{"formula": "Mo₃B₂", "sg": "P4/mbm, No. 127", "case": "(111) top surface, current along [10-1], single crystal with fully diffuse surfaces", "xc": "r2SCAN + a Boltzmann size-effect model", "remark": "not checked against measurements; its bulk resistivity comes from a calculation that missed its lab check", "thin-film resistivity at 295 K and 5 nm thickness [μΩ cm]": 28.2, "thin-film resistivity at 295 K and 10 nm thickness [μΩ cm]": 24.4, "thin-film resistivity at 295 K and 20 nm thickness [μΩ cm]": 22.5}
{"formula": "RuSb", "sg": "Pnma, No. 62", "case": "(011) top surface, current along [100], single crystal with fully diffuse surfaces", "xc": "r2SCAN + a Boltzmann size-effect model", "remark": "not checked against measurements; its bulk resistivity comes from a calculation that missed its lab check", "thin-film resistivity at 295 K and 5 nm thickness [μΩ cm]": 118, "thin-film resistivity at 295 K and 10 nm thickness [μΩ cm]": 107, "thin-film resistivity at 295 K and 20 nm thickness [μΩ cm]": 101}
{"formula": "A15 trimolybdenum silicide", "case": "averaged over orientations, single crystal with fully diffuse surfaces", "xc": "r2SCAN with spin–orbit coupling + a Boltzmann size-effect model", "remark": "not checked against measurements; its bulk resistivity comes from a calculation that missed its lab check", "thin-film resistivity at 295 K and 5 nm thickness [μΩ cm]": 22.3, "thin-film resistivity at 295 K and 10 nm thickness [μΩ cm]": 17.7, "thin-film resistivity at 295 K and 20 nm thickness [μΩ cm]": 15.4, "thin-film resistivity at 295 K and 50 nm thickness [μΩ cm]": 14.0}
{"formula": "L21 Cu₂ScAl", "case": "(110) top surface, current in that plane and perpendicular to [1-10], single crystal with fully diffuse surfaces", "xc": "r2SCAN + a Boltzmann size-effect model", "remark": "not checked against measurements; its bulk resistivity comes from a calculation that missed its lab check", "thin-film resistivity at 295 K and 5 nm thickness [μΩ cm]": 19.6, "thin-film resistivity at 295 K and 10 nm thickness [μΩ cm]": 16.6, "thin-film resistivity at 295 K and 20 nm thickness [μΩ cm]": 15.0}
{"formula": "CrB-type yttrium monosilicide", "case": "(011) top surface, current in that plane and perpendicular to [100], single crystal with fully diffuse surfaces", "xc": "r2SCAN + a Boltzmann size-effect model", "remark": "not checked against measurements; its bulk resistivity comes from a calculation that missed its lab check", "thin-film resistivity at 295 K and 5 nm thickness [μΩ cm]": 84.3, "thin-film resistivity at 295 K and 10 nm thickness [μΩ cm]": 58.8, "thin-film resistivity at 295 K and 20 nm thickness [μΩ cm]": 46.1}
{"formula": "ε-Cu3Sn", "sg": "Pmmn", "case": "averaged over orientations, single crystal with fully diffuse surfaces, with the a axis shorter than b", "xc": "RPBE + a Boltzmann size-effect model", "remark": "not checked against measurements; its bulk resistivity comes from a calculation that missed its lab check", "thin-film resistivity at 295 K and 5 nm thickness [μΩ cm]": 17.0, "thin-film resistivity at 295 K and 10 nm thickness [μΩ cm]": 12.4, "thin-film resistivity at 295 K and 20 nm thickness [μΩ cm]": 9.88, "thin-film resistivity at 295 K and 50 nm thickness [μΩ cm]": 8.33}
{"formula": "LaNi₂Si", "sg": "R3̄m, No. 166", "case": "averaged over orientations, single crystal with fully diffuse surfaces", "xc": "RPBE + a Boltzmann size-effect model", "remark": "not checked against measurements; its bulk resistivity comes from a calculation that missed its lab check", "thin-film resistivity at 295 K and 5 nm thickness [μΩ cm]": 42.0, "thin-film resistivity at 295 K and 10 nm thickness [μΩ cm]": 33.9, "thin-film resistivity at 295 K and 20 nm thickness [μΩ cm]": 29.8, "thin-film resistivity at 295 K and 50 nm thickness [μΩ cm]": 27.5}
{"formula": "LiIrIn2", "sg": "Fm-3m", "case": "averaged over orientations, single crystal with fully diffuse surfaces", "xc": "RPBE + a Boltzmann size-effect model", "remark": "not checked against measurements; its bulk resistivity comes from a calculation that missed its lab check", "thin-film resistivity at 295 K and 5 nm thickness [μΩ cm]": 20.3, "thin-film resistivity at 295 K and 10 nm thickness [μΩ cm]": 15.6, "thin-film resistivity at 295 K and 20 nm thickness [μΩ cm]": 13.1, "thin-film resistivity at 295 K and 50 nm thickness [μΩ cm]": 11.6}